DFT results

We ran r2SCAN+rVV10 on tetragonal ZnIr₂NaGe₂ (space group P4/nmm) and found that its ΔEf is -0.32 eV atom⁻¹.

We ran r2SCAN+rVV10 on orthorhombic Mo₂V₂K₂SiO₁₂ (space group P2₁2₁2₁) and found that its cell volume per atom is 13.6 Å³ per atom.

When tetragonal V₄AlMg₂LiO₈ (space group I4/mmm) is calculated with r2SCAN+U, the modulus of rigidity (G) is 114 GPa and the modulus of elasticity is 282 GPa.

When orthorhombic Zn₃AsTe₂ (010) (space group Pbca) is calculated with r2SCAN+rVV10 (remark: perhaps lowered by a distortion), the surface energy γ is 0.46 J m-2.